DFT results

We ran vdW-DF3-opt2 on BaZn2GeSi [I4mm] and found that its heat of formation is -0.4 eV/atom.
We ran N12 on BeCd3Se4 [I-42m, No. 121] and found that its minimum optical phonon frequency ω_min at the Γ point (imaginary modes negative) is 51.79 1/cm.
We ran PBEsol0+SOC on ordered MgAs0.5P3.5 [P1, No. 1] (biaxially strained by -1% in the (001) plane) and found that its cell volume per atom is 19 A^3/atom.
We ran r2SCAN+rVV10 on ordered Zr0.5Ti0.5Te2 [P2/m, No. 10] (sheared by +3.6% between the [010] and [100] axes) (remark: doubtful) and found that its mean density of states in a window of roughly ±0.2 eV centred on EF is 0.307 states/eV per atom.
We ran rSCAN on Na2LiTaS4 [P-42m, No. 111] (remark: doubtful) and found that its hole conductivity effective mass (directional harmonic mean) is 3.605 mₑ.
We ran DFT-PBEsol on Ca2RuPt3 [R-3m] and found that its bulk modulus B0 is 154 GPa.
When RbNa2BN2 [I4/mmm, No. 139] (at the lattice parameters of KNa2BN2) is calculated with DFT (LDA), the computed band gap is 2.5 eV.
We ran PET-MAD-S 1.6 (machine-learned potential) on Cu2ZnSnSe3Te [Cm, No. 8] (biaxially strained by -1.2% in the (001) plane) and found that its E_strain is 1.428 meV per atom and its average in-plane stress (σxx + σyy)/2 (tensile > 0) is -0.803 GPa.
When lanthanum aluminum germanide (LaAlGe) [I41md, No. 109] is calculated with r2SCAN+rVV10, the heat of formation is -0.8 eV/atom.
When CsKLiSb [R3m, No. 160] is calculated with PET-OMat-S (machine-learned potential), the cell volume per atom is 43 A^3/atom.
We ran BLYP on CoPdNi4 [Cmmm, No. 65] and found that its mean density of states in a window of roughly ±0.2 eV centred on EF is 1.405 states/eV per atom, its spin polarisation in the vicinity of the Fermi level is -80.05 % and its maximum local spin moment is 1.794 Bohr magnetons.
When GeSi2 [P-3m1] (-0.5% biaxial strain in the (0001) plane) is calculated with r2SCANh, the computed smallest direct gap is 2.072 eV.
We ran DFT-HSE06 on CsRbZn2Bi2 [P4mm, No. 99] and found that its heat of formation is -0.3 eV/atom.
We ran AM05 on pyrargyrite (silver thioantimonite) and found that its computed smallest direct gap is 1.647 eV.
When Ni2SnIn [P4/mmm, No. 123] is calculated with DFT-HSE06, the C13 is 108.2 GPa, the C33 is 180.9 GPa, the C44 is 45.75 GPa, the ν_VRH is 0.359, the polycrystalline longitudinal sound velocity is 4.396 km/s and the polycrystalline transverse sound velocity is 2.063 km/s.
When NaIrS2 [P-3m1, No. 164] is calculated with GAM (remark: without LO-TO splitting), the top zone-centre optical mode is 318 1/cm.